DFT results

[r²SCAN] Y3Ag2Al7 in R-3m, Zr-on-Y substitution (20-fold site), 16.7% Zr: density of electronic states g(E) within roughly 0.4 eV on either side of the Fermi level = 0.329 states/eV per atom
[HSE] Sc6Ga2O in Fm-3m, neutral O vacancy, 36-atom cell: density of electronic states g(E) within roughly 0.4 eV on either side of the Fermi level = 0.828 states/eV per atom
[r2SCAN+rVV10] Co2Pt2Cu3 in R3m, Ni substituting for Pt (next to 3 Co, 3 Cu and 6 Pt), 25% Ni: density of electronic states g(E) within roughly 0.4 eV on either side of the Fermi level = 0.671 states/eV per atom, spin polarization near E_F = -53.05 %, total spin magnetic moment of the cell = 8.547 μB, maximum spin magnetic moment on a single atom = 2.066 μB
[GGA-PBEsol] Pt5AlSn in P4/mmm, neutral Al vacancy, 28-atom cell: density of electronic states g(E) within roughly 0.4 eV on either side of the Fermi level = 0.698 states/eV per atom
[r2SCAN+D3(BJ)] Pd3NiSe8 in C2/m: density of electronic states g(E) within roughly 0.4 eV on either side of the Fermi level = 0.385 states/eV per atom
[HSE] LaY4Al5 in P4/mmm, neutral Y vacancy (site 2 of 2), 40-atom cell: density of electronic states g(E) within roughly 0.4 eV on either side of the Fermi level = 0.411 states/eV per atom
[HSE] TiNbWRu in Pmmm, neutral Nb-on-Ru antisite defect, 32-atom cell: density of electronic states g(E) within roughly 0.4 eV on either side of the Fermi level = 0.545 states/eV per atom
[AM05] BaZnIn6 in P4/mmm, neutral H interstitial, 32-atom cell: density of electronic states g(E) within roughly 0.4 eV on either side of the Fermi level = 0.303 states/eV per atom
[DFT-LDA] MoVS2Se2 in Pm, neutral Se vacancy (site 1 of 4), 24-atom cell: density of electronic states g(E) within roughly 0.4 eV on either side of the Fermi level = 0.260 states/eV per atom, total spin magnetic moment of the cell = 0.000 μB, maximum spin magnetic moment on a single atom = 0.000 μB
[GGA-PBEsol] HfZr3Ni6 in Cm: density of electronic states g(E) within roughly 0.4 eV on either side of the Fermi level = 0.980 states/eV per atom, enthalpy of mixing ΔH_mix from the Cmce end members Zr2Ni3 and Hf2Ni3 = 0.210 meV/atom
[HSE] NiAuSnSb in P3m1, Cd-on-Sn substitution, 1 in 9: density of electronic states g(E) within roughly 0.4 eV on either side of the Fermi level = 0.311 states/eV per atom
[r²SCAN] Hf5Ti5Ge6 in Amm2, neutral O interstitial, 32-atom cell: density of electronic states g(E) within roughly 0.4 eV on either side of the Fermi level = 0.519 states/eV per atom
[r²SCAN] NbNiSi in Imma: density of electronic states g(E) within roughly 0.4 eV on either side of the Fermi level = 0.614 states/eV per atom
[HSE03] SrMg5 in P4/mmm: density of electronic states g(E) within roughly 0.4 eV on either side of the Fermi level = 0.440 states/eV per atom
[r2SCAN+rVV10] TaCo2Al in Fm-3m, As-on-Al substitution, 1 in 8: density of electronic states g(E) within roughly 0.4 eV on either side of the Fermi level = 0.150 states/eV per atom, spin polarization near E_F = 95.90 %, total spin magnetic moment of the cell = 18 μB, maximum spin magnetic moment on a single atom = 1.261 μB
[GGA-PBEsol] VInO3 in R3c: density of electronic states g(E) within roughly 0.4 eV on either side of the Fermi level = 0.515 states/eV per atom, spin polarization near E_F = 95.57 %, maximum spin magnetic moment on a single atom = 1.792 μB, enthalpy of mixing ΔH_mix from the R-3c end members In2O3 and V2O3 = 98.83 meV/atom
[r²SCAN] MgAu7Al2 in Fmmm: density of electronic states g(E) within roughly 0.4 eV on either side of the Fermi level = 0.281 states/eV per atom
[GGA-PBEsol] CuZn8 in I4/mmm, In substituting for Zn (next to 2 Cu and 10 Zn), 1 in 24: density of electronic states g(E) within roughly 0.4 eV on either side of the Fermi level = 0.320 states/eV per atom
[r²SCAN] WMoGe2Si2 in P4/mmm, neutral Si-on-Mo antisite, 24-atom cell: density of electronic states g(E) within roughly 0.4 eV on either side of the Fermi level = 0.294 states/eV per atom
[HSE] Sc2AsSe in P4/mmm, neutral As-on-Sc antisite defect (next to 4 As and 2 Se), 32-atom cell: density of electronic states g(E) within roughly 0.4 eV on either side of the Fermi level = 0.333 states/eV per atom
[GGA-PBEsol] SrCuGa2Al in I-4m2: density of electronic states g(E) within roughly 0.4 eV on either side of the Fermi level = 0.369 states/eV per atom
[GGA-PBEsol] Nb2V3Fe in R-3m: density of electronic states g(E) within roughly 0.4 eV on either side of the Fermi level = 1.049 states/eV per atom
[GGA-PBEsol] Hf4Zr3N7 in C2/m, neutral Zr-on-Hf antisite defect (site 2 of 2), 42-atom cell: density of electronic states g(E) within roughly 0.4 eV on either side of the Fermi level = 0.316 states/eV per atom
[r2SCAN+SOC] ZrPd3Ge2 in Pmc2_1: density of electronic states g(E) within roughly 0.4 eV on either side of the Fermi level = 0.529 states/eV per atom